{"formula": "MnHfF6", "sg": "R-3", "case": "(10-10) surface, 8.3 Å film", "xc": "DFT (PBEsol)", "net magnetic moment μ [μB/atom]": 0.6}